Calculated properties

G0W0 from r²SCAN run on wurtzite aluminium nitride finished: minimum direct G0W0 band gap (r2SCAN starting point) = 6.36 eV, smallest vertical gap minus band gap by single-shot GW on r2SCAN orbitals = 0.00 eV; vs experiment: band gap 6.2 eV (wurtzite, 300 K, direct)
PBEsol, quasi-harmonic to first order run on spinel CuTi2S4 finished: αL (directional mean, 300 K, PBEsol) = 9.1 ×10⁻⁶ K⁻¹, average linear thermal expansion coefficient from 300 to 1000 K calculated with PBEsol = 10.2 ×10⁻⁶ K⁻¹, thermodynamic Gruneisen parameter γth from PBEsol at T = 300 K = 1.31, αV BT (300 K, PBEsol) = 2.86 MPa/K
r²SCAN+rVV10 run on NiPd2Te6 (P-3m1) finished: magnetic moment per atom = 0.00 μB/atom
r²SCAN+rVV10 run on K7NaSe3 (P63mc) finished: magnetic moment per atom = 0.00 μB/atom
G0W0 from r²SCAN, before the exciton run on CsAs4O6Cl (P6/mmm) finished: one-shot GW bandgap before subtracting the exciton binding energy = 5.87 eV
r²SCAN+U run on GeWO4 (C2/m) finished: calculated minimum direct band gap = 1.91 eV
r²SCAN+rVV10 with independent particles and r²SCAN+rVV10's gap, where absorption reaches 1 per μm run on InAl4Sb5 (Imm2) (remark: by direct transitions alone, 0.42 eV above the indirect gap) finished: absorption onset (α = 1 μm⁻¹) = 1.70 eV
PBEsol run on Rb2NbO3F (Cm) finished: V/N = 16.4 A^3/atom
HSE06 run on Ho(NO3)3 (P21/c) (remark: 4f levels left out) finished: calculated bandgap = 5.36 eV
r2SCAN run on RbHTeO3 (P-1) finished: E_form = -1.36 eV/atom
DD-RSH-CAM with spin-orbit coupling run on omeiite (OsAs2) finished: calculated difference between the lowest direct and fundamental band gaps (E_dir − Eg) in DD-RSH-CAM = 0.28 eV
r2SCAN run on KHoTi2O6 (Pmc21) finished: ion-clamped dielectric constant = 5.33, lowest optical phonon frequency at Γ = 95 cm-1, highest Γ-point phonon frequency including LO–TO splitting = 839 cm-1, mean wavenumber of the polar vibrational modes = 151 cm-1
HSE06 run on Cs2TlSb3O6 (C2) finished: calculated minimum direct band gap = 3.32 eV
a calculation of effective masses (r²SCAN on HSE06's structure, without spin-orbit coupling) run on NaInGe2O6 (C2/c) finished: splitting between the spin-up and spin-down valence band maxima = 0.00 eV
PBEsol run on Nb6SnBi (Pm-3) finished: mass density = 9.96 g/cm³, density of states at the Fermi energy = 1.27 per eV per atom
r²SCAN+rVV10 run on RbMo2SbO8 (P2/c) finished: magnetic moment per atom = 0.00 μB/atom
r2SCAN run on disodium tetrafluoroberyllate (Na2BeF4) (Pnma) finished: ion-clamped dielectric constant = 1.80
r2SCAN run on Nb3B3C (Cmcm) finished: E_form = -0.78 eV/atom
r2SCAN run on SrGeP2 (I-42d) finished: mass density = 3.80 g/cm³, formation energy with respect to competing phases = 63 meV/atom, E_coh per atom = 3.79 eV/atom
r2SCAN run on magnesium diarsenate (Mg2As2O7) (C2), no spin finished: calculated bandgap = 4.30 eV
r2SCAN run on zinc monoxide (ZnO) (Pm-3n) finished: ion-clamped dielectric constant = 3.67, lowest optical phonon frequency at Γ = 89 cm-1, highest Γ-point phonon frequency including LO–TO splitting = 664 cm-1; vs experiment: ZnO (wurtzite, P63mc): electronic permittivity 3.7 (298 K)
r2SCAN run on CaNdAlO4 (I4mm) finished: E_form = -3.48 eV/atom
r2SCAN run on cubic scandium dodecaboride finished: mass density = 2.86 g/cm³, formation energy with respect to competing phases = -18 meV/atom, E_coh per atom = 6.25 eV/atom, density of states at the Fermi energy = 0.08 per eV per atom; vs experiment: density 2.836 g/cm³ (cubic, X-ray density)
r2SCAN run on Sm2HgGe2 (P4/mbm) finished: E_form = -0.80 eV/atom